DFT results

Compound & System & Theory & Remark & CBM depth below vacuum [eV] \\
\hline
ordered GaSe0.5S0.5 & neutral Se on the Ga site (next to 1 Ga, 1 S and 2 Se) in a sheet, 32 atoms per supercell & HSE06 hybrid DFT & doubtful & 4.83 \\